Calculated properties

Within CCSD(T)//ωB97X-D3(BJ), the gas-phase dissociative ionization e⁻ + nOctSH → CH3CH2CH2CH2CH2CH2CH2CH2S + H⁺ + 2 e⁻ (parent molecule: 1-octanethiol) (remark: not checked against measurements) is found to have a thermochemical reaction threshold ΔE(0 K) of 17.27 eV. Within r2SCAN-D4//ωB97X-D3(BJ), the Ir(CO)3⁻ + H dissociation channel of electron attachment to an isolated IrH(CO)3 molecule (remark: not checked against measurements) is found to have a thermochemical reaction threshold ΔE(0 K) of 0.53 eV. Within PBE0-D3(BJ)//ωB97X-D3(BJ), the gas-phase ion-pair formation e⁻ + SnMe(OMe)3 → Sn(OMe)3⁻ + CH3⁺ + e⁻ (remark: not checked against measurements) is found to have a thermochemical reaction threshold ΔE(0 K) of 9.77 eV. Within PBE0-D3(BJ)//ωB97X-D3(BJ), the gas-phase dissociative ionization e⁻ + MoO2Cl(NMe2) → MoO2(NMe2) + Cl⁺ + 2 e⁻ (remark: not checked against measurements) is found to have a thermochemical reaction threshold ΔE(0 K) of 17.31 eV.